Calculated properties

1. Ag2AuIn in P3m1, (11-20) surface, 6.0 Å film: r2SCAN meta-GGA WF 4.3 eV